We ran PBEsol on a cadmium dopant on an aluminum site (site 3 of 4) in Al₅W₃ [Pmmm] (dopant: Cd, 10%) and found that its density of states within about 0.4 eV of the Fermi level is 0.607 states/eV per atom.
We ran AM05 on a neutral Se interstitial in Bi2O2Se [I4/mmm] (25-atom cell, from the pure elements) (remark: doubtful: it includes the strain energy of another functional's geometry) and found that its formation energy is 2.89 eV.
We ran rev-vdW-DF2 on a two-dimensional structure of graphite (C) [P6₃/mmc] (1-layer) and found that its cleavage energy is 0.36 J/m².
We ran revTPSS on a two-dimensional structure of rhombohedral S₂W (1-layer) and found that its electron affinity is 3.90 eV.
When the (101̄0) BiMn surface [P6₃/mmc] (film thickness 3.7 Å) is calculated with PBEsol, the surface energy is 0.76 J/m².
We ran PBEsol on In3GaTe3Se [Immm] and found that its volume is 26.8 Å³ per atom.
We ran GLLB-SC on the (112̄0) Cd₂SeTe surface [R3m] (film thickness 6.8 Å) and found that its computed smallest direct gap is 2.533 eV.
We ran PET-OMat-S (machine-learned potential) on Co₂NiSi₃Ti₃ [Amm2] and found that its shear modulus (Hill average) is 88.99 GPa and its Young's modulus (Hill average) is 228.1 GPa.